{"formula": "T-phase (P42/nmc) HfO2 (101) film with 6 layers of metal ions and vacuum on both sides", "case": "indexed on a 3.6 × 3.6 × 5.2 Å cell, bare, doped with 1 N for O and 1 F for O per 45 Å² cell, dopants in the second cation layer", "xc": "one-shot HSE06 on r²SCAN+rVV10 orbitals and geometries", "remark": "not checked against measurements; includes the doped film's leaving its phase", "solution energy (taking up HF and NH3 and giving off H2O) [eV per N]": 0.493}
{"formula": "isolated slab with 6 metal-atom layers built from bulk ferroelectric Pca21 ZrO2 in the (100) orientation", "case": "polar axis c, 1×2 cell, bare, doped with 2 N for O and 1 O vacancy per 51 Å² cell, dopants in the second cation layer", "xc": "LDA on r²SCAN+rVV10 geometries", "remark": "not checked against measurements; the doped film is only metastable", "ΔE_sol (reactant NH3, product H2O) [eV per N]": 2.853, "change in the vacuum level difference across the slab relative to the undoped slab (surface closer to the dopants minus surface farther away) [eV]": 0.16}